Calculated properties

Compound & Space group & Case & Theory & Mean electron effective mass [m_e] \\
\hline
AgGaS2 & R3m & on the lattice of AgAlS2 & DFT (LDA) & 0.28 \\
tetragonal AlHf$_{2}$NbO$_{8}$ & I$\bar{4}$m2 & - & hybrid DFT (HSE06) & 1.17 \\
AuScBrI3 & P1 & - & r²SCAN+D3(BJ) & 0.46 \\
orthorhombic YZrNO$_{2}$ & I2$_{1}$2$_{1}$2$_{1}$ & 4 GPa & DFT (r2SCAN) & 0.58 \\
tetragonal CsAuSe$_{2}$ & P4/mbm & 1.5 GPa & hybrid DFT (HSE06) & 0.50 \\
cubic He (helium) & Im$\bar{3}$m & - & HSEsol & 1.28 \\
rhombohedral ordered Hg$_{0.125}$Cd$_{0.375}$Zn$_{0.5}$Te & R3m & - & AK13 & 0.15 \\
orthorhombic Ag$_{2}$MgI$_{4}$ & Cmmm & - & DFT (PBEsol) & 0.26 \\
trigonal RaBi$_{2}$O$_{6}$ & P$\bar{3}$1m & - & TASK & 0.55 \\
HfSn3S7Se & R3m & -1.6% biaxial strain in the (0001) plane & TASK & 0.42 \\
CS14 & R-3m & at 0.5 GPa & optB88-vdW & 0.50 \\
monoclinic ordered Ba$_{0.5}$Sr$_{0.5}$Bi$_{2}$O$_{6}$ & C2/m & biaxial ε$_{∥}$ = -0.8%, (001) plane & optPBE-vdW & 0.42 \\